First-principles data

ZnSnO3 (amorphous), reaction Zn-O + H2 → Zn-H + H-O of one molecule with one Zn-O bond, at one 2.07 Å bond picked for a low transition state, with the attacked Zn bonded to 4 O, and the leaving O to 3 Zn and 1 Sn at angles of 97°, 111° and 125° to the bond / r2SCAN+rVV10 (remark: this method missed its lab check on reaction energies; a learned potential made the glass; the search is unsure in glasses with a metal; reducing the cations instead may be far more favourable; includes a lasting rearrangement of the glass) / overall reaction energy from the free gas molecule and guest-free glass to the product (negative if downhill): 0.54 eV
(101)-oriented alpha-cristobalite SiO2 with 4.9 Q3 Si-OH surface sites per nm², band of the O-H stretch of OH bonded to Hf (one mode per cell) at the reacting site after the step Hf-O-H* + TiCl4 → Hf-O-TiCl3* + HCl (earlier: HfCl4 binds at O-H and loses Cl as HCl, then H2O replaces the grafted group's Cl with OH, releasing HCl (three times)), 1.6 nm² cell / DFT (PBEsol) (remark: not checked against measurements; the product may have lower forms; rough, from few k-points) / in-plane infrared intensity Ix + Iy per cell: 170 km/mol
Li on Ta's site in amorphous Ir45Ta55, mean over sites / DFT (r2SCAN) (remark: a learned potential made the glass) / Bader charge on the Li atom: 0.82 e / Bader volume of Li: 2.8 Å³ / magnetic moment of Li: 0 μ_B / first-neighbour distance of the Li atom: 2.51 Å
splitting of surface-bound SiH3N(CH3)2 into adsorbed SiH2N(CH3)2 and one hydrogen adatom on the silicon-terminated (111) face of C54-structure TiSi2 precovered with 8.8 extra silicon atoms per square nanometer, 1.36 nm² cell / harmonic transition-state theory on RPBE//rev-vdW-DF2 / log10 of the reverse rate constant in s⁻¹ at 300 °C, per site at unit coverages: -0.3 / log10 of the reactive sticking probability at 300 °C: -13.8
bridged organosilica glass (SiCOH) with 25% CH2 and 75% O bridges (simulated as Si32C16O48H32), reaction Si-O + CH3OH → Si-OCH3 + H-O of one molecule with one Si-O bond, at one 1.62 Å bond picked as typical, with the attacked Si bonded to 4 O, and the leaving O to 2 Si at an angle of 128° to the bond / r2SCAN+rVV10 (remark: the glass is a bond-switching model; rough, as the saddle's unstable mode wasn't resolved) / zero-point energy correction to the transition-state energy relative to the free gas and the empty glass: 0.06 eV
2H-MoTe2 (P63/mmc) doped on the Te site to As/(As + Te) = 6.25% (1.6×10²¹ cm⁻³), bulk layered crystal, periodic array of neutral dopants, at the undoped r2SCAN+rVV10 lattice, no spin-orbit coupling / HSE06 on r2SCAN+rVV10 geometries (remark: not checked against measurements) / calculated undoped host band gap: 1.181 eV
rutile GeO2 in P42/mnm, (Si_Ge + As_Ge) complex, charge 0, spin 1/2, about C2v symmetry / PBEsol on HSE06 geometries (remark: this charge is never the stable one) / net unpaired spin on all arsenic atoms combined: 0.24 electrons / net unpaired spin on all germanium atoms combined: 0.12 electrons / net unpaired spin on all oxygen atoms combined: 0.64 electrons / net unpaired spin on all silicon atoms combined: 0.01 electrons
β-Si3N4(10-10) with 4.5 NH2 and 4.5 NH per nm², band of the symmetric N-H stretch of hydrogen-bonded NH2 bonded to Si (6 modes per cell) at the reacting site before the step N-H* + HfCl4 → N-HfCl3* + HCl, 1.3 nm² cell / rev-vdW-DF2 / avg. bond length (stretching bonds): 1.027 Å
Ga-Zn-O in the amorphous phase (Ga:Zn at. ratio 2:1), Zn atom (bonded to 4 O at 1.91 to 2.03 Å) (the lower in coupling of 2 such), defect-free, quenched sample 4 / HSE06 on r2SCAN geometries (remark: such values missed their lab check; a learned potential made the glass; the sign means little, as η is near 1) / nuclear quadrupole coupling constant C_Q of ⁶⁷Zn: -16.4 MHz
m-ZrO2, (Si_Zr + Hf_Zr) complex, charge -1, spin 1/2, about C1 symmetry, nucleus: O with 1 Si at 1.69 Å and 2 Zr at 2.15 Å, 1.69 Å from the atom with the most spin / PBEsol on HSE06 geometries / isotropic ¹⁷O HFCC: -27.7 MHz / anisotropic part b of the ¹⁷O hyperfine interaction (A∥ = a_iso + 2b): -7.59 MHz / quadrupolar coupling constant χ of oxygen-17: 2.13 MHz / local spin population from Voronoi analysis: 0.047 electrons
pristine RuAl(110), ordered monolayer of the thiol C12H26S (R-SH → RS* + ½ H2, R = dodecyl), 3.19 molecules per nm², 2 per cell / optB88-vdW on rev-vdW-DF2 geometries (remark: not checked against measurements; r2SCAN+rVV10's magnetism here may be an artefact; noisy by about 0.05 eV) / bare-substrate work function: 4.92 eV
amorphous In-Zn oxide (In:Zn = 2:1), In atom (bonded to 5 O at 2.07 to 2.20 Å), defect-free, quenched sample 5 / HSE06 on r2SCAN geometries (remark: such values missed their lab check, which had only other elements; a learned potential made the glass) / indium-115 quadrupolar coupling C_Q: 175 MHz